Relaxed structures from a DFT study of Cu on Al's site in Ga3AlP4 (P-43m)

They can include metastable forms and reference structures, such as a clean host or a free molecule. Learned potentials proposed many of the starting structures, and made any amorphous part.

A periodic cell (Al5CuGa18P24, charge -2), relaxed in r2SCAN:
48
Lattice="-5.4595 -5.4595 5.4595 -5.4595 5.4595 5.4595 -5.4595 0 -10.9189" pbc="T T T"
Ga -8.155 -0.053 -8.221
P -6.824 1.362 -6.835
Al -5.463 0.01 -5.469
Ga -8.222 2.752 -5.515
Ga -8.232 -2.766 -5.423
P -9.613 -4.148 -4.149
P -6.827 -1.356 -4.099
P -9.562 1.376 -4.098
Ga -10.887 -2.766 -2.77
Ga -10.977 2.754 -2.757
Ga -5.459 -2.709 -2.72
Ga -8.198 0.012 -2.736
Ga -2.694 0.045 -2.695
P -6.827 -4.089 -1.364
P -9.565 -1.355 -1.366
P -4.083 -1.358 -1.356
P -12.299 1.362 -1.365
P -6.822 1.375 -1.364
P -9.561 4.102 -1.376
Ga -8.19 -2.711 -0.001
Al -10.935 0.01 -0.004
Al -5.447 0.01 0.004
Ga -8.192 2.752 -0.002
P -9.553 -4.088 1.363
P -12.297 -1.359 1.356
P -6.816 -1.356 1.365
P -9.559 1.374 1.364
P -4.08 1.361 1.363
P -6.82 4.099 1.372
Ga -10.922 -2.71 2.719
Ga -13.686 0.047 2.691
Ga -8.184 0.012 2.734
Ga -5.492 -2.766 2.767
Ga -5.403 2.754 2.753
P -6.768 -4.149 4.145
P -9.553 -1.358 4.098
P -4.098 -1.369 4.098
P -6.818 1.376 4.094
P -4.15 4.147 4.147
Ga -8.148 -2.767 5.42
Al -10.918 0.01 5.468
Al -5.462 -0.008 5.459
Ga -8.158 2.752 5.511
Cu -5.46 5.454 5.458
P -6.823 -1.37 6.82
P -9.555 1.362 6.831
P -6.77 4.146 6.769
Ga -8.224 -0.051 8.219

A periodic cell (Al5CuGa18P24), relaxed in r2SCAN:
48
Lattice="-5.4595 -5.4595 5.4595 -5.4595 5.4595 5.4595 -5.4595 0 -10.9189" pbc="T T T"
P -6.883 1.384 -6.809
Ga -8.226 -2.814 -5.463
Al -5.511 -0.005 -5.465
Ga -8.225 2.816 -5.461
P -9.567 -4.241 -4.089
P -6.866 -1.402 -4.107
P -9.575 1.406 -4.112
P -4.131 1.357 -4.114
Ga -10.924 -2.814 -2.758
Ga -8.217 0 -2.757
Ga -2.775 -0.004 -2.77
Ga -10.92 2.811 -2.76
Ga -5.472 -2.737 -2.731
Ga -5.462 2.724 -2.729
P -9.566 -1.395 -1.393
P -4.129 -1.347 -1.377
P -6.843 1.348 -1.374
P -12.266 1.378 -1.404
P -9.559 4.108 -1.344
Ga -8.202 -2.74 -0.001
Al -10.911 0.001 -0.018
Al -5.488 -0.002 0.021
Ga -8.195 2.718 -0.003
P -6.839 4.112 1.344
P -12.27 -1.35 1.376
P -6.838 -1.398 1.393
P -1.384 -1.214 1.371
P -9.552 1.353 1.37
P -4.135 1.379 1.401
Ga -5.472 -2.814 2.755
Ga -13.621 -0.008 2.769
Ga -8.184 0.003 2.754
Ga -2.799 -0.004 2.775
Ga -5.474 2.812 2.754
P -6.838 -4.236 4.096
P -9.534 -1.395 4.108
P -4.138 -1.412 4.124
P -12.27 1.361 4.112
P -6.821 1.405 4.11
Ga -8.176 -2.81 5.458
Al -10.89 0.001 5.462
Al -5.47 0.007 5.46
Ga -8.169 2.818 5.452
Cu -5.467 5.452 5.455
P -6.8 -1.413 6.793
P -9.513 1.384 6.809
Ga -8.138 -0.013 8.139
P -9.557 -1.22 9.548

A periodic cell (Al5CuGa18P24, atomic moments summing to 1.2 μB), relaxed in r2SCAN:
48
Lattice="-5.4595 -5.4595 5.4595 -5.4595 5.4595 5.4595 -5.4595 0 -10.9189" pbc="T T T"
P -6.828 1.369 -6.822
Ga -8.201 -2.751 -5.476
Al -5.462 0.001 -5.456
Ga -8.189 2.762 -5.478
P -9.591 -4.145 -4.155
P -6.838 -1.373 -4.103
P -9.554 1.393 -4.109
P -4.086 1.363 -4.081
Ga -10.928 -2.766 -2.768
Ga -10.923 2.779 -2.766
Ga -5.463 -2.729 -2.735
Ga -8.197 0.006 -2.741
Ga -2.722 -0.01 -2.705
P -6.838 -4.095 -1.382
P -9.556 -1.381 -1.385
P -4.116 -1.36 -1.361
P -12.276 1.382 -1.395
P -6.825 1.361 -1.364
P -9.554 4.104 -1.365
P -14.997 -1.284 -1.343
Ga -8.191 -2.732 -0.002
Al -10.915 0.009 -0.023
Al -5.466 0.005 0.023
Ga -8.188 2.731 -0.001
P -1.379 -1.273 1.344
P -12.266 -1.359 1.357
P -6.826 -1.385 1.387
P -9.551 1.362 1.362
P -4.108 1.381 1.39
P -6.823 4.107 1.366
Ga -10.916 -2.726 2.731
Ga -13.66 -0.013 2.702
Ga -8.183 0.007 2.74
Ga -2.747 -0.003 2.743
Ga -5.453 -2.769 2.769
Ga -5.451 2.778 2.76
P -9.548 -1.365 4.101
P -4.107 -1.364 4.106
P -6.823 1.394 4.106
P -6.804 -4.142 4.163
Cu -5.457 5.384 5.446
Ga -8.187 -2.746 5.469
Al -10.919 0.009 5.455
Al -5.461 0.013 5.46
Ga -8.183 2.769 5.47
P -6.815 -1.365 6.809
P -9.547 1.373 6.824
Ga -8.172 -0.011 8.173

A periodic cell (Al5CuGa18P24, charge +2, atomic moments summing to 1.2 μB), relaxed in r2SCAN:
48
Lattice="-5.4595 -5.4595 5.4595 -5.4595 5.4595 5.4595 -5.4595 0 -10.9189" pbc="T T T"
P -6.85 1.384 -6.809
Ga -8.193 -2.758 -5.493
Al -5.483 -0.005 -5.451
Ga -8.196 2.782 -5.43
P -9.575 -4.186 -4.11
P -6.849 -1.392 -4.099
P -9.551 1.386 -4.103
P -4.107 1.367 -4.098
Ga -2.761 -0.021 -2.758
Ga -10.869 2.785 -2.753
Ga -10.941 -2.763 -2.742
Ga -8.188 -0.006 -2.737
Ga -5.458 2.719 -2.725
P -9.545 -1.389 -1.385
P -4.123 -1.346 -1.372
P -12.267 1.387 -1.399
P -6.829 1.357 -1.367
P -15.021 -1.265 -1.339
P -9.549 4.115 -1.348
Ga -8.192 -2.746 -0.002
Al -10.9 0.003 -0.021
Al -5.48 0.002 0.023
Ga -8.188 2.715 -0.003
P -6.835 -1.392 1.384
P -12.257 -1.346 1.369
P -1.362 -1.265 1.354
P -9.545 1.361 1.367
P -4.116 1.386 1.396
P -6.827 4.117 1.35
Ga -5.442 -2.762 2.736
Ga -8.191 -0.007 2.733
Ga -10.921 2.716 2.722
Ga -5.5 2.784 2.745
Ga -13.618 -0.025 2.751
Ga -2.76 0.031 2.757
P -6.82 -4.179 4.118
P -9.536 -1.384 4.096
P -4.113 -1.384 4.104
P -12.279 1.367 4.093
P -6.825 1.388 4.102
Al -10.898 0 5.446
Ga -8.173 2.789 5.421
Cu -5.463 -5.453 5.454
Ga -8.19 -2.755 5.481
Al -5.462 0.015 5.462
P -6.814 -1.382 6.814
P -9.531 1.385 6.813
Ga -8.156 0.026 8.157

A periodic cell (Al5CuGa18P24, charge +4), relaxed in r2SCAN with forces of up to 0.18 eV/Å left:
48
Lattice="-5.4595 -5.4595 5.4595 -5.4595 5.4595 5.4595 -5.4595 0 -10.9189" pbc="T T T"
P -6.851 1.368 -6.816
Ga -8.187 -2.757 -5.502
Al -5.486 -0.02 -5.451
Ga -8.207 2.756 -5.427
P -9.587 -4.208 -4.154
P -6.856 -1.395 -4.1
P -9.555 1.366 -4.104
P -4.111 1.363 -4.105
Ga -10.954 -2.776 -2.751
Ga -2.782 -0.044 -2.757
Ga -10.866 2.769 -2.762
Ga -8.184 -0.024 -2.728
Ga -5.464 2.699 -2.729
P -9.545 -1.41 -1.399
P -4.136 -1.359 -1.369
P -12.27 1.377 -1.403
P -6.835 1.359 -1.369
P -9.558 4.115 -1.358
P -15.053 -1.273 -1.316
Ga -8.199 -2.768 -0.013
Al -10.903 -0.016 -0.041
Al -5.495 -0.013 0.022
Cu -0.02 0.002 -0.015
Ga -8.197 2.706 -0.012
P -1.363 -1.287 1.329
P -6.837 4.12 1.347
P -12.259 -1.358 1.351
P -6.847 -1.409 1.375
P -9.551 1.358 1.354
P -4.129 1.381 1.391
Ga -5.449 -2.772 2.728
Ga -13.617 -0.052 2.738
Ga -8.206 -0.03 2.709
Ga -2.765 0.03 2.743
Ga -10.929 2.696 2.71
Ga -5.532 2.769 2.744
P -6.819 -4.196 4.131
P -9.544 -1.393 4.079
P -4.115 -1.399 4.089
P -12.291 1.362 4.077
P -6.844 1.364 4.09
Al -10.909 -0.016 5.428
Ga -8.183 2.76 5.413
Ga -8.211 -2.753 5.483
Al -5.468 -0.004 5.454
P -6.827 -1.394 6.816
P -9.551 1.366 6.806
Ga -8.174 0.03 8.161

A periodic cell (Al5CuGa18P24, charge +4, atomic moments summing to 1.2 μB), relaxed in r2SCAN with forces of up to 0.11 eV/Å left:
48
Lattice="-5.4595 -5.4595 5.4595 -5.4595 5.4595 5.4595 -5.4595 0 -10.9189" pbc="T T T"
P -6.898 1.348 -6.787
Ga -8.14 -2.708 -5.595
Al -10.908 0.003 -5.44
Al -5.469 -0.018 -5.438
Ga -8.146 2.708 -5.322
P -6.87 -1.401 -4.122
P -4.084 1.331 -4.094
P -9.56 1.368 -4.079
Ga -8.171 0.002 -2.751
Ga -13.62 0.162 -2.755
Ga -10.855 2.812 -2.793
Ga -2.779 -0.047 -2.716
Ga -5.398 2.671 -2.684
Ga -11.213 -2.466 -2.445
P -9.502 -1.382 -1.37
P -4.142 -1.374 -1.376
P -12.156 1.425 -1.419
P -6.831 1.357 -1.372
P -9.556 4.115 -1.371
P -14.664 -0.789 -0.806
Ga -8.191 -2.777 0.014
Al -10.853 0.025 -0.006
Al -5.503 -0.031 -0.008
Cu -0.317 0 -0.009
Ga -8.2 2.714 -0.029
P -14.662 0.736 0.735
P -6.854 4.136 1.339
P -12.136 -1.399 1.387
P -6.863 -1.386 1.366
P -1.433 -1.341 1.387
P -9.531 1.384 1.378
P -4.11 1.357 1.37
Ga -5.768 2.481 2.495
Ga -5.51 -2.735 2.733
Ga -8.216 -0.029 2.724
Ga -10.944 2.709 2.696
Ga -13.567 -0.126 2.758
Ga -2.809 -0.006 2.751
P -6.894 -4.085 4.106
P -9.556 -1.365 4.111
P -4.153 -1.392 4.096
P -6.871 1.337 4.15
P -12.31 1.358 4.054
Al -10.922 0.011 5.437
Ga -8.243 2.754 5.429
Ga -8.24 -2.715 5.483
P -6.888 -1.327 6.831
P -9.596 1.405 6.828

A periodic cell (Al5CuGa18P24, charge -1, atomic moments summing to 0.6 μB), relaxed in r2SCAN:
48
Lattice="-5.4595 -5.4595 5.4595 -5.4595 5.4595 5.4595 -5.4595 0 -10.9189" pbc="T T T"
P -6.848 1.374 -6.825
Al -5.485 0.004 -5.468
Ga -8.213 2.786 -5.493
Ga -8.227 -2.787 -5.443
P -9.582 -4.19 -4.11
P -6.843 -1.378 -4.103
P -9.56 1.394 -4.109
P -4.111 1.367 -4.109
Ga -10.899 -2.783 -2.763
Ga -10.936 2.786 -2.761
Ga -5.463 -2.721 -2.724
Ga -13.63 -0.031 -2.741
Ga -8.201 0.011 -2.747
Ga -2.733 0.023 -2.739
P -6.813 -4.091 -1.352
P -9.559 -1.37 -1.38
P -4.1 -1.35 -1.369
P -12.276 1.378 -1.386
P -6.824 1.364 -1.368
P -9.553 4.105 -1.357
Ga -8.192 -2.721 -0.001
Al -10.92 0.008 -0.013
Al -5.462 0.004 0.013
Ga -8.189 2.733 -0.001
P -1.347 -1.263 1.347
P -6.824 -1.373 1.382
P -12.282 -1.349 1.366
P -9.554 1.366 1.368
P -4.106 1.376 1.379
P -6.824 4.107 1.357
Ga -10.919 -2.719 2.721
Ga -13.648 0.023 2.736
Ga -8.181 0.011 2.745
Ga -2.749 -0.022 2.737
Ga -5.481 -2.786 2.764
Ga -5.436 2.785 2.754
P -6.807 -4.19 4.116
P -9.542 -1.374 4.103
P -4.113 -1.387 4.11
P -6.817 1.394 4.105
Ga -8.157 -2.784 5.435
Al -10.897 0.01 5.467
Al -5.461 0.002 5.46
Ga -8.163 2.788 5.484
Cu -5.456 5.451 5.453
P -6.806 -1.39 6.805
P -9.528 1.376 6.827
P -9.572 -1.27 9.571

A periodic cell (Al5CuGa18P24, charge +1, atomic moments summing to 1.8 μB), relaxed in r2SCAN:
48
Lattice="-5.4595 -5.4595 5.4595 -5.4595 5.4595 5.4595 -5.4595 0 -10.9189" pbc="T T T"
P -6.841 1.374 -6.818
Ga -8.202 -2.74 -5.48
Al -5.474 -0.002 -5.45
Ga -8.214 2.746 -5.44
P -9.596 -4.134 -4.132
P -6.842 -1.381 -4.097
P -9.558 1.359 -4.093
P -4.097 1.363 -4.087
Ga -10.946 -2.743 -2.743
Ga -8.191 -0.013 -2.727
Ga -2.735 -0.018 -2.725
Ga -10.9 2.747 -2.747
Ga -5.467 2.72 -2.728
P -6.84 -4.097 -1.378
P -9.558 -1.383 -1.374
P -4.116 -1.36 -1.364
P -12.289 1.375 -1.381
P -6.833 1.36 -1.365
P -9.564 4.102 -1.359
Ga -8.197 -2.743 -0.002
Al -10.925 -0.003 -0.014
Al -5.477 0 0.014
Cu -0.014 -0.003 0.001
Ga -8.198 2.72 -0.003
P -1.352 -1.332 1.333
P -12.283 -1.363 1.363
P -6.838 -1.383 1.374
P -9.562 1.359 1.361
P -4.11 1.376 1.383
P -6.834 4.101 1.357
Ga -5.451 -2.741 2.736
Ga -13.662 -0.019 2.719
Ga -8.205 -0.013 2.725
Ga -2.732 0.012 2.724
Ga -10.927 2.72 2.725
Ga -5.5 2.747 2.745
P -6.803 -4.132 4.126
P -9.555 -1.38 4.094
P -4.101 -1.367 4.09
P -6.841 1.359 4.094
Al -10.924 -0.003 5.447
Ga -8.187 2.745 5.438
Ga -8.194 -2.742 5.476
Al -5.47 0.002 5.46
P -6.841 -1.365 6.829
P -9.559 1.37 6.818
Ga -8.206 0.015 8.193
P -9.596 -1.323 9.59

A periodic cell (Al5CuGa18P24, charge +3, atomic moments summing to 0.6 μB), relaxed in r2SCAN:
48
Lattice="-5.4595 -5.4595 5.4595 -5.4595 5.4595 5.4595 -5.4595 0 -10.9189" pbc="T T T"
P -6.844 1.382 -6.812
Ga -8.188 -2.751 -5.498
Al -5.477 -0.006 -5.45
Ga -8.186 2.769 -5.43
P -9.585 -4.169 -4.131
P -12.273 -1.373 -4.103
P -6.848 -1.385 -4.101
P -9.549 1.394 -4.105
Ga -10.868 2.778 -2.755
Ga -10.948 -2.763 -2.745
Ga -8.183 -0.011 -2.732
Ga -2.759 -0.036 -2.747
Ga -5.456 2.715 -2.724
P -6.827 -4.087 -1.373
P -9.545 -1.386 -1.386
P -4.126 -1.347 -1.368
P -12.272 1.391 -1.4
P -6.826 1.363 -1.364
P -9.55 4.119 -1.354
P -15.015 -1.259 -1.336
Ga -8.192 -2.748 -0.003
Al -10.904 0.005 -0.027
Al -5.478 0.002 0.028
Ga -8.188 2.714 -0.004
P -1.374 -1.261 1.345
P -9.557 -4.09 1.368
P -6.835 -1.391 1.388
P -12.256 -1.344 1.365
P -9.547 1.366 1.364
P -4.112 1.389 1.399
P -6.825 4.121 1.356
Ga -5.432 -2.764 2.741
Ga -13.621 -0.036 2.742
Ga -8.195 -0.012 2.728
Ga -10.922 2.715 2.721
Ga -5.504 2.772 2.743
Ga -2.761 0.03 2.758
P -6.812 -4.167 4.14
P -9.538 -1.379 4.096
P -4.112 -1.375 4.104
P -6.827 1.392 4.102
Al -10.903 -0.001 5.444
Ga -8.183 2.773 5.421
Ga -8.194 -2.749 5.489
Al -5.461 0.013 5.462
Cu -5.461 5.438 5.454
P -9.537 1.382 6.817
Ga -8.154 0.027 8.155

A periodic cell (Al11CuGa36P48, charge -2), relaxed in r2SCAN:
96
Lattice="5.4595 10.9189 5.4595 5.4595 5.4595 -10.9189 -5.4595 10.9189 -5.4595" pbc="T T T"
P 1.362 15.006 -12.306
Ga 2.719 13.643 -10.934
Al -0.001 16.36 -10.937
Ga 2.733 19.105 -10.925
P 4.093 9.533 -9.559
P 1.361 12.269 -9.564
P -1.365 15.004 -9.558
P 4.098 14.998 -9.561
P 1.36 17.733 -9.562
P 4.097 20.466 -9.554
Ga 5.505 8.143 -8.227
Ga 2.734 10.899 -8.199
Ga -0.011 13.624 -8.188
Ga 5.473 13.644 -8.179
Ga 2.735 16.368 -8.195
Ga -0.002 19.098 -8.189
Ga 5.469 19.101 -8.19
Ga 2.731 21.834 -8.185
Ga 5.407 24.589 -8.225
P 4.098 6.81 -6.837
P 1.362 9.545 -6.826
P 6.823 9.551 -6.829
P -1.376 12.27 -6.822
P 4.098 12.268 -6.823
P 1.361 15.004 -6.834
P 6.845 15.001 -6.823
P 4.103 17.727 -6.825
P 1.365 20.462 -6.823
P 6.829 20.469 -6.827
P 4.097 23.189 -6.814
Ga 2.732 8.165 -5.472
Al -0.017 10.901 -5.461
Al 5.468 10.903 -5.456
Ga 2.73 13.639 -5.462
Al 0.004 16.363 -5.453
Al 5.481 16.36 -5.461
Ga 2.743 19.097 -5.455
Ga 8.225 19.058 -5.507
Al 5.457 21.813 -5.468
Ga 2.718 24.543 -5.453
Ga -2.766 13.602 -5.415
Ga 8.229 13.668 -5.405
P -4.155 12.222 -4.156
P 1.356 6.81 -4.101
P -1.385 9.546 -4.099
P 4.087 9.544 -4.099
P 1.359 12.273 -4.101
P 6.814 12.271 -4.092
P -1.369 15.011 -4.097
P 4.097 15.002 -4.096
P 9.605 15.058 -4.146
P 1.369 17.73 -4.107
P 6.837 17.727 -4.1
P 4.104 20.464 -4.095
Ga -2.77 10.961 -2.771
Ga 8.223 16.319 -2.764
Ga 2.72 5.44 -2.726
Ga -0.014 8.183 -2.742
Ga 2.724 10.909 -2.725
Ga -0.006 13.645 -2.728
Ga 5.465 13.637 -2.718
Ga -2.715 16.382 -2.715
Ga 2.736 16.375 -2.73
Ga 0.056 19.128 -2.692
Ga 5.467 19.083 -2.743
Ga 2.696 21.779 -2.696
P 1.361 4.073 -1.367
P -1.364 6.81 -1.366
P 4.096 6.809 -1.363
P 1.358 9.539 -1.363
P -1.362 12.273 -1.363
P 4.096 12.267 -1.357
P 1.365 15.007 -1.365
P 6.824 15.005 -1.357
P 4.106 17.73 -1.364
P -1.355 17.751 -1.357
P 1.315 20.518 -1.315
Ga 2.694 19.129 -0.053
Al -0.001 5.433 -0.002
Ga 2.74 8.185 0.013
Al 0.001 10.918 0
Al 5.459 10.899 0.021
Ga 2.729 13.642 0.008
Al 0.003 16.381 0.001
Al 5.451 16.354 -0.003
Cu 0.001 21.819 0
P 1.362 6.811 1.36
P 4.097 9.541 1.385
P 1.364 12.271 1.361
P 6.82 12.268 1.376
P 4.093 15.009 1.368
P 1.358 17.754 1.356
Ga 2.715 16.378 2.714
Ga 2.772 10.958 2.772
Ga 5.412 13.599 2.765
P 4.155 12.219 4.154

A periodic cell (Al11CuGa36P48, atomic moments summing to 1.3 μB), relaxed in r2SCAN with forces of up to 0.10 eV/Å left:
96
Lattice="5.4595 10.9189 5.4595 5.4595 5.4595 -10.9189 -5.4595 10.9189 -5.4595" pbc="T T T"
Ga -0.008 13.677 -13.67
P 1.368 15.01 -12.284
Al -0.002 10.924 -10.923
Ga 2.73 13.646 -10.921
Al 0.001 16.369 -10.922
Ga 2.727 19.107 -10.923
P 4.097 9.536 -9.564
P 1.366 12.28 -9.554
P -1.368 15.01 -9.551
P 4.096 15.012 -9.555
P 1.359 17.741 -9.558
P 4.093 20.478 -9.563
Ga 2.749 5.46 -8.21
Ga 5.466 8.148 -8.223
Ga -2.748 10.919 -8.17
Ga 2.736 10.91 -8.194
Ga -0.001 13.647 -8.186
Ga 5.465 13.652 -8.186
Ga 2.73 16.379 -8.192
Ga 0.002 19.109 -8.19
Ga 5.456 19.113 -8.193
Ga 2.731 21.845 -8.198
P 4.099 6.818 -6.825
P 1.368 9.549 -6.83
P 6.824 9.541 -6.844
P -1.363 12.278 -6.821
P 4.097 12.283 -6.827
P 1.362 15.019 -6.822
P 6.83 15.028 -6.83
P 4.093 17.745 -6.824
P 9.58 17.689 -6.792
P 1.365 20.48 -6.829
P 6.825 20.472 -6.826
P 4.092 23.208 -6.83
Al 0 5.463 -5.46
Ga -2.747 8.216 -5.47
Ga 2.735 8.189 -5.462
Al 0 10.91 -5.459
Al 5.467 10.915 -5.472
Ga -2.76 13.608 -5.451
Ga 2.729 13.65 -5.459
Ga 8.217 13.691 -5.456
Al -0.011 16.377 -5.451
Al 5.459 16.379 -5.461
Ga 2.725 19.11 -5.46
Ga 8.203 19.084 -5.49
P 1.369 6.822 -4.095
P -1.362 9.551 -4.092
P 4.099 9.559 -4.096
P -4.12 12.199 -4.123
P 1.363 12.282 -4.101
P 6.832 12.297 -4.108
P -1.382 15.001 -4.095
P 4.09 15.02 -4.096
P 9.611 15.066 -4.128
P 6.827 17.741 -4.102
P 1.352 17.759 -4.086
P 4.088 20.473 -4.094
Ga 2.725 5.45 -2.724
Ga -2.733 5.466 -2.734
Ga 0 8.186 -2.73
Ga -2.734 10.93 -2.736
Ga 2.73 10.921 -2.729
Ga -0.001 13.648 -2.732
Ga 5.458 13.65 -2.735
Ga 2.721 16.386 -2.729
Ga 5.457 19.106 -2.734
Ga 0.003 19.154 -2.698
P 1.356 4.076 -1.361
P -1.359 6.818 -1.36
P 4.093 6.823 -1.364
P 1.366 9.553 -1.365
P -1.362 12.284 -1.363
P 4.098 12.285 -1.366
P 1.359 15.019 -1.367
P 6.826 15.011 -1.372
P 4.092 17.745 -1.366
P -1.366 17.756 -1.367
P 1.334 20.527 -1.303
Al 0.002 5.448 0.002
Ga 2.734 8.192 0.005
Al 0 10.921 -0.002
Al 5.46 10.919 0.003
Ga 8.187 13.647 -0.001
Ga 2.729 13.654 -0.003
Al -0.001 16.391 -0.002
P 1.364 6.826 1.362
P 4.09 9.568 1.371
P 1.355 12.292 1.353
P 6.816 12.285 1.371
P 4.095 15.012 1.366
P 1.365 17.752 1.363
Ga 2.729 5.462 2.728
Ga 2.736 10.961 2.736
Ga 5.429 13.624 2.749
Cu 5.445 10.948 5.44

A periodic cell (Al11CuGa36P48, charge -1, atomic moments summing to 0.7 μB), relaxed in r2SCAN:
96
Lattice="5.4595 10.9189 5.4595 5.4595 5.4595 -10.9189 -5.4595 10.9189 -5.4595" pbc="T T T"
P 1.302 17.685 -15.033
Ga 2.7 16.414 -13.669
P 4.092 12.276 -12.282
P 1.363 15.012 -12.29
Al 5.456 10.907 -10.914
Ga 2.719 13.645 -10.923
Al -0.004 16.364 -10.921
Ga 2.729 19.107 -10.921
P 4.098 9.543 -9.551
P 1.356 12.273 -9.553
P 4.094 15.005 -9.556
P 1.36 17.736 -9.556
P 4.094 20.47 -9.555
P -1.374 15.004 -9.546
Ga 2.779 5.451 -8.232
Ga 5.501 8.17 -8.208
Ga 2.735 10.908 -8.193
Ga -0.022 13.621 -8.18
Ga 5.472 13.649 -8.183
Ga 2.726 16.368 -8.19
Ga 5.464 19.106 -8.192
Ga 2.732 21.84 -8.191
Ga 5.452 24.588 -8.219
P 4.108 6.821 -6.831
P 1.364 9.549 -6.825
P 6.824 9.557 -6.822
P -1.395 12.264 -6.806
P 4.101 12.277 -6.825
P 1.353 14.997 -6.83
P 6.846 15.014 -6.829
P 4.1 17.733 -6.828
P 9.59 17.684 -6.777
P 1.364 20.47 -6.828
P 6.824 20.467 -6.819
P 4.096 23.205 -6.827
Ga 2.734 8.176 -5.468
Cu -5.437 10.937 -5.481
Al -0.015 10.902 -5.457
Al 5.474 10.921 -5.457
Ga 2.73 13.638 -5.462
Ga 8.237 13.673 -5.455
Al -0.008 16.359 -5.461
Al 5.475 16.367 -5.464
Ga 2.729 19.095 -5.464
Ga 8.228 19.083 -5.499
Al 5.449 21.828 -5.461
Ga 2.724 24.552 -5.452
Ga -2.778 13.61 -5.424
P 9.627 15.051 -4.152
P 1.36 6.821 -4.096
P -1.39 9.552 -4.098
P 4.095 9.553 -4.1
P 1.358 12.277 -4.1
P 6.837 12.293 -4.1
P -1.378 15.001 -4.098
P 4.096 15.008 -4.102
P 1.361 17.726 -4.112
P 6.84 17.741 -4.112
P 4.081 20.461 -4.087
Ga 2.718 5.449 -2.721
Ga -0.016 8.19 -2.737
Ga 5.456 8.183 -2.73
Ga 2.729 10.916 -2.732
Ga -0.006 13.646 -2.731
Ga 5.468 13.645 -2.735
Ga -2.724 16.373 -2.726
Ga 2.732 16.375 -2.736
Ga 0.031 19.109 -2.722
Ga 5.467 19.091 -2.737
Ga 2.682 21.799 -2.69
P 1.354 4.079 -1.359
P 4.091 6.817 -1.362
P 1.361 9.549 -1.369
P -1.363 12.28 -1.362
P 4.099 12.281 -1.367
P 1.366 15.011 -1.371
P 6.846 15.008 -1.378
P -1.36 17.739 -1.374
P 4.099 17.736 -1.368
P 1.291 20.473 -1.315
Ga 2.732 8.19 0.008
Al -0.001 10.918 0
Al 5.456 10.909 0.006
Ga 2.732 13.651 0
Al 0 16.378 -0.003
Al 5.467 16.371 -0.012
Ga 2.7 19.118 -0.036
P 1.364 6.819 1.364
P 4.096 9.551 1.373
P 1.364 12.283 1.356
P 6.809 12.272 1.381
P 4.103 15.008 1.365
P 1.366 17.739 1.36
Ga 2.76 10.958 2.748
Ga 2.723 16.374 2.724
Ga 5.423 13.618 2.763

A periodic cell (Al11CuGa36P48, charge +1, atomic moments summing to 1.9 μB), relaxed in r2SCAN:
96
Lattice="5.4595 10.9189 5.4595 5.4595 5.4595 -10.9189 -5.4595 10.9189 -5.4595" pbc="T T T"
Ga -0.007 13.677 -13.669
P 1.36 15.021 -12.29
Ga 2.753 8.175 -10.905
Al 0.006 10.923 -10.919
Ga 2.731 13.655 -10.921
Al 0.001 16.38 -10.917
Ga 2.731 19.109 -10.922
P 4.099 9.559 -9.551
P 1.364 12.29 -9.557
P -1.37 15.016 -9.553
P 4.092 15.023 -9.556
P 1.364 17.748 -9.558
P 4.093 20.477 -9.553
Ga 2.737 5.465 -8.197
Ga -0.002 8.194 -8.187
Ga 5.456 8.177 -8.204
Ga -2.737 10.925 -8.183
Ga 2.728 10.928 -8.188
Ga -0.002 13.654 -8.189
Ga 5.457 13.656 -8.193
Ga 2.727 16.385 -8.19
Ga 5.462 19.112 -8.188
Ga 2.726 21.841 -8.189
P 4.096 6.824 -6.824
P 1.366 9.557 -6.829
P 6.828 9.551 -6.834
P -1.365 12.283 -6.823
P 4.1 12.288 -6.825
P 1.366 15.016 -6.825
P 6.826 15.022 -6.825
P 4.096 17.747 -6.827
P 1.363 20.472 -6.825
P 6.84 20.462 -6.822
P 4.094 23.207 -6.83
Ga 2.732 2.736 -5.462
Al 0 5.464 -5.453
Ga -2.751 8.219 -5.466
Ga 2.73 8.195 -5.461
Al 0.003 10.921 -5.459
Al 5.459 10.918 -5.465
Ga -2.745 13.636 -5.462
Ga 2.727 13.649 -5.459
Ga 8.2 13.672 -5.458
Al -0.006 16.377 -5.461
Al 5.455 16.382 -5.459
Ga 2.729 19.109 -5.461
Cu -5.447 10.897 -5.449
P 1.362 6.831 -4.095
P -1.371 9.562 -4.099
P 4.095 9.557 -4.094
P -4.142 12.256 -4.141
P 1.363 12.289 -4.096
P 6.829 12.289 -4.1
P -1.375 15.01 -4.091
P 4.094 15.013 -4.096
P 9.573 15.065 -4.128
P 1.359 17.748 -4.091
P 6.823 17.743 -4.097
P 4.09 20.473 -4.096
Ga -2.752 10.929 -2.751
Ga 0.015 2.716 -2.708
Ga -2.729 5.47 -2.73
Ga 2.731 5.468 -2.732
Ga -0.002 8.196 -2.728
Ga 5.46 8.189 -2.732
Ga 2.729 10.925 -2.732
Ga -0.003 13.649 -2.729
Ga 5.457 13.648 -2.73
Ga 2.73 16.383 -2.732
Ga 0 19.131 -2.719
P 1.369 4.1 -1.361
P -1.363 6.828 -1.363
P 4.094 6.829 -1.36
P 1.363 9.563 -1.367
P -1.371 12.285 -1.371
P 4.093 12.287 -1.363
P 1.366 15.017 -1.367
P 6.822 15.014 -1.369
P 4.087 17.749 -1.364
P -1.359 17.753 -1.359
P 1.33 20.525 -1.348
Al 0.003 5.465 0.002
Ga 2.726 8.196 -0.003
Al 0 10.924 0.001
Al 5.46 10.921 -0.004
Ga 2.73 13.651 0.003
Al 0.001 16.378 0
P 1.366 6.833 1.366
P 4.094 9.562 1.368
P 1.373 12.288 1.373
P 6.822 12.284 1.364
P 4.097 15.002 1.381
P 1.359 17.753 1.359
Ga 2.729 5.468 2.729
Ga 2.751 10.927 2.751
P 4.152 12.238 4.151
